First-principles data

When C32H36N2 [P-1, triclinic] is calculated with r2SCAN+rVV10, the stiffness coefficient c45 is 1.6 GPa, the stiffness coefficient c46 is 0.7 GPa and the stiffness coefficient c56 is 1.4 GPa.

We ran r2SCAN meta-GGA on Au4Cu2Zn5 [P2/m, monoclinic] and found that its stiffness coefficient c11 is 156 GPa, its stiffness coefficient c12 is 113 GPa, its stiffness coefficient c13 is 92.8 GPa, its stiffness coefficient c22 is 195 GPa, its stiffness coefficient c23 is 104 GPa and its stiffness coefficient c33 is 170 GPa.

When Mn5NiS8 [F-43m, cubic] is calculated with r2SCAN meta-GGA, the stiffness coefficient c11 is 93.9 GPa, the stiffness coefficient c12 is 63.7 GPa and the stiffness coefficient c44 is 39.2 GPa.

We ran r2SCAN meta-GGA on Ga4ScSr [P6/mmm, hexagonal] and found that its stiffness coefficient c11 is 156 GPa, its stiffness coefficient c12 is 47.6 GPa, its stiffness coefficient c13 is 20.7 GPa, its stiffness coefficient c33 is 99.2 GPa and its stiffness coefficient c44 is 34.4 GPa.

When AuF5Pd [P-1, triclinic] is calculated with r2SCAN meta-GGA, the stiffness coefficient c11 is 150 GPa, the stiffness coefficient c12 is 12.7 GPa, the stiffness coefficient c13 is 23.4 GPa, the stiffness coefficient c22 is 38.7 GPa, the stiffness coefficient c23 is 29.9 GPa and the stiffness coefficient c33 is 62.2 GPa.

When GeNdSi [Imma, orthorhombic] is calculated with r2SCAN meta-GGA, the stiffness coefficient c11 is 116 GPa, the stiffness coefficient c12 is 53.5 GPa, the stiffness coefficient c13 is 64.3 GPa, the stiffness coefficient c22 is 114 GPa, the stiffness coefficient c23 is 62.2 GPa and the stiffness coefficient c33 is 105 GPa.

We ran r2SCAN meta-GGA on BaCaO3Pd [C2/m, monoclinic] and found that its stiffness coefficient c46 is 12.5 GPa.

We ran r2SCAN+rVV10 on SrBi2Cu2O4Te2 [I4/mmm] and found that its stiffness coefficient c11 is 105 GPa, its stiffness coefficient c12 is 61.1 GPa, its stiffness coefficient c13 is 24.1 GPa, its stiffness coefficient c33 is 39.5 GPa, its stiffness coefficient c44 is 20.9 GPa and its stiffness coefficient c66 is 46.1 GPa.